Simulation summary

H2B4O7 (space group #4)
functional: r2SCAN
energy of formation: -2.2 eV/atom
lab value: H2B4O7 (phase not stated): formation enthalpy = -676.5 kcal/mol (298 K)

BiBaCs (space group #216)
functional: PBE
net moment: 0.0 μB/atom

Rb3La2Ta3O12 (space group R3m)
functional: r2SCAN
net moment: 0.0 μB/atom

AlRbPCl7 (space group #146)
functional: PBE
volume: 39 Å³/atom